First-principles data

formula & case & functional & remark & F binding energy, positive when bound, referenced to 2 separate F_i 7.0 Å into a-InGaZn4O7, E_F at the VBM of a-InGaZn4O7 [eV] & dissociation energy into 2 separate interstitial F atoms 7.0 Å into amorphous InGaZn4O7 (positive if bound), Fermi level at midgap in amorphous InGaZn4O7 [eV] \\
\hline
complex of one oxygen vacancy and 2 fluorine atoms near the a-Al2O3/a-InGaZn4O7 interface & within non-crystalline InGaZn4O7, 2.2 Å from interface no. 1 & HSE06 hybrid DFT & one site in one model; a lower structure may be missing; not checked against measurements & 1.79 & 1.79 \\